DFT results

Li2ZnSi (space group P6_3/mmc, no. 194); PBE; magnetic moment per atom: 0.0 μB/atom
ordered CuAlSe0.5S1.5 (space group C2, no. 5); r2SCAN+rVV10; magnetic moment per atom: 0.0 μB/atom
KV2HO2 (space group P-3m1, no. 164); r2SCAN; magnetic moment per atom: 0.0 μB/atom
LaCoSi (space group P4/nmm, no. 129); PBE; magnetic moment per atom: 0.1 μB/atom
KRuO3 (space group R-3m, no. 166); r2SCAN; magnetic moment per atom: 0.0 μB/atom
PdPtI4 (space group P4_2/m, no. 84); optB86b-vdW; magnetic moment per atom: 0.0 μB/atom
Cs2AuSn (space group P-4m2, no. 115); r2SCAN; magnetic moment per atom: 0.0 μB/atom
Ag2SnTe2 (space group R-3m, no. 166); HSEsol; magnetic moment per atom: 0.0 μB/atom
SrZnBiH (space group P3m1, no. 156); r2SCAN; magnetic moment per atom: 0.0 μB/atom
Na2CdSn (space group P6_3/mmc, no. 194); r2SCAN+rVV10; magnetic moment per atom: 0.0 μB/atom
Au3SBr (space group Pmma, no. 51); r2SCAN+rVV10; magnetic moment per atom: 0.0 μB/atom
Cs2NiO3 (space group P-1, no. 2); r2SCAN+U; magnetic moment per atom: 0.7 μB/atom
Mg9Cr2Sb2Se7 (space group I4/mmm, no. 139); r2SCAN+rVV10; magnetic moment per atom: 0.0 μB/atom
LiRhTl2 (space group Cmcm); r2SCAN; magnetic moment per atom: 0.0 μB/atom
sodium antimony disulfide (space group Pm, no. 6); r2SCAN+rVV10; magnetic moment per atom: 0.0 μB/atom
Re3S2Br2Cl3 (space group C2/m, no. 12); PBE; magnetic moment per atom: 0.0 μB/atom